First-principles data

* S-for-Si substitution at the (101) twin interface in MnP-type NiSi, solute at the most compressed Si site of the GB, 1 atom per 1.01 nm²: DFT (r2SCAN) (remark: not checked against measurements) energy of the segregated solute minus that of the solute on a substitutional site in bulk NiSi -0.21 eV